Calculated properties

[SevenNet-0 (machine-learned potential)] SnZnAg2S4 (I-4): lowest optical-branch frequency at the BZ center (negative for an imaginary mode) = 41.28 cm-1
[r2SCAN meta-GGA] LiC2O2 (C2/m), +1% (010) biaxial strain: lowest optical-branch frequency at the BZ center (negative for an imaginary mode) = 90.93 cm-1
[r2SCAN meta-GGA] TiAl4GeO10 (Amm2), same cell size and shape as Al4HfTiO10: lowest optical-branch frequency at the BZ center (negative for an imaginary mode) = 90.29 cm-1
[HSE06 hybrid DFT] AlPtCoTi (I-4m2): lowest optical-branch frequency at the BZ center (negative for an imaginary mode) = 135.0 cm-1
[r2SCAN meta-GGA] TlCuSSe (I212121): lowest optical-branch frequency at the BZ center (negative for an imaginary mode) = 49.31 cm-1
[DFT-LDA] SnCaF6 (P312): lowest optical-branch frequency at the BZ center (negative for an imaginary mode) = 71.58 cm-1, mean high-frequency relative permittivity = 2.212, isotropically averaged refractive index n(λ → ∞) = 1.487, double refraction (ne − no) = 0.024
[PET-OMat-S+D3(BJ) (machine-learned potential)] InAcLi2Se3S (Cm): lowest optical-branch frequency at the BZ center (negative for an imaginary mode) = 66.76 cm-1
[MACE-MPA-0 (machine-learned potential)] Pb2SnCGe2 (I-4m2), shear strain of +3.6% between the [001] and [110] directions: lowest optical-branch frequency at the BZ center (negative for an imaginary mode) = 47.58 cm-1